Calculated properties

[r2SCAN meta-GGA] Hf2TiO6 [C2/c], (31-1) surface: surface energy = 1.16 J/m2
[r2SCAN meta-GGA] Y3Rh4Hg(0001) slab [R-3m, #166]: surface energy = 1.44 J/m2